First-principles data

Y5Nb2O12 in #12, +2% biaxial strain in the (001) plane, other dimensions held
functional: DFT (PBEsol)
remark: doubtful: two programs disagree under PBEsol
ΔE vs. the undeformed cell: 11.48 meV/atom

Zr2Pt2GaBi in I-42d
functional: DD-r2SCANH+SOC
theoretical direct gap E_g,dir: 1.180 eV

Al3P2As in #12, Immm order
functional: DFT-LDA
theoretical bandgap energy: 0.00 eV

LaFe2Si in #194
functional: DFT (PBEsol)
cell volume per atom: 17.8 A^3/atom

Ti2SiCrC4 in #156
functional: MACE-MPA-0 (machine-learned potential)
formation enthalpy: 0.02 eV per atom

Ga4NP2As in Cm, -3% uniaxial strain along [001]
functional: GFN1-xTB (tight binding)
cell volume per atom: 20.0 A^3/atom

Ni4AgGa in Cmmm
functional: r2SCAN+rVV10
cell volume per atom: 11.9 A^3/atom

SrCoCuGe2 in I-4m2, on the lattice of SrPdCuGe2
functional: r2SCAN meta-GGA
average nearest-neighbor distance: 2.650 Å
mean distance d_avg of the 4 nearest atoms from the Co site: 2.475 Å

Li2InBS4 in I-4
functional: PET-OMAD-S (machine-learned potential)
Voigt–Reuss–Hill shear modulus: 17.86 GPa
Hill-averaged Young's modulus: 47.92 GPa
C11: 72.08 GPa
C12: 29.09 GPa
C13: 47.62 GPa
C33: 63.41 GPa

Hf2RhAu3 in #99
functional: OFR2
cell volume per atom: 17.4 A^3/atom

Lu2Ge2O7 in P43212
functional: OFR2
CBM effective mass: 0.39 mₑ

Nb5Ru in #65, +3% shear strain between [001] and [100]
functional: DFT-LDA
mean density of states in a window of roughly ±0.2 eV centred on E_F: 0.773 states/eV per atom